Calculated properties

## wurtzite GaN with Lu on 41.7% of the cation sites, stress-free, one quasi-random Ga28Lu20N48 cell
r²SCAN results
remark: not checked against measurements
longitudinal acoustic velocity along c (open circuit): 5.34 km/s